Within r2SCAN, tetragonal Ti8Pd30Hg2C [#139] (no spin) is found to have a ρ_calc of 10.84 g/cm3, an atomization energy per atom of 4.65 eV atom⁻¹ and a N(EF) of 0.347 per eV per atom.